Calculated properties

At the r2SCAN+rVV10 level, a (010)-oriented InAgBa2Te3 surface in Cmce, orthorhombic shows an ionization energy of 3.64 eV. According to r2SCANh, Ti6Hf16RhBiO48 in Cmmm, orthorhombic has a calculated band gap with spin-orbit coupling of 1.93 eV, a density of 8.18 g/cm³ and an energy above competing phases of 71 meV/atom. According to DFT-HSE06, TiHfLi4O6 in C2/c, monoclinic has a calculated least direct gap of 5.28 eV. At the HSE06, as a correction to r2SCAN+U+rVV10 level, a (100)-oriented WTeO6 surface in Pn-3, cubic shows an ionisation energy by HSE06 of 9.39 eV and an electron affinity by HSE06 at the most stable face of 5.92 eV. At the DFT-r2SCAN level, Ga3ZnNb5 in P63/mcm, hexagonal shows a formation energy of -0.36 eV/atom. At the DFT-r2SCAN level, Al3Rh2La in Cmcm, orthorhombic shows a formation energy of -0.92 eV/atom. At the DFT-r2SCAN level, Ba3Sc2O5I2 in I4/mmm shows a bulk modulus of 32 GPa. At the DFT-r2SCAN level, Zr8CN2 in C2/m shows an elongation of the equilibrium shape of 1.04, a flatness of the equilibrium shape of 1.05, a share of the equilibrium shape on its main form of face of 21 %, a mean surface energy of the equilibrium shape of 1.82 J/m², a formation energy of a 5 nm particle of -0.621 eV per atom and a sphericity of the equilibrium shape of 0.93. According to DFT-r2SCAN, Zr5YGeN2Te in Pmmn, orthorhombic has a density of 7.07 g/cm³, a cohesive energy of 6.07 eV/atom and a states at Fermi level of 0.361 per eV per atom. At the r2SCAN+rVV10 level, ScPd2LiTe2 in I-42d, tetragonal shows a net magnetic moment of 0.00 μB/atom. At the DFT-r2SCAN level, the (103) surface of SrNiGa2Ge in I4mm (no spin) shows a surface energy of 0.99 J/m2. According to DFT-r2SCAN, MgSrC4 in P42/nnm, tetragonal has a volume of 21.2 Å³/atom.